D023 hafnium trialuminide, (1 0 0) facet, 7.9 Å slab by DFT-PBE -> electron work function 4.3 eV
Ni3 O8 Zn2 [P63mc], neutral Zn vacancy defect (4-fold site), pure-element reservoirs, 26-atom supercell by DFT-PBE -> formation enthalpy 4.6 eV
Bi2 Fe2 Rb1 [I4/mmm], (1 0 1) facet, 7.0 Å slab by DFT-PBE -> electron work function 2.7 eV
B20 PtAl, (0 0 1) facet, 4.9 Å slab by DFT-r2SCAN (remark: doubtful: it includes the strain energy of another functional's geometry) -> γ_surf 1.5 J/m²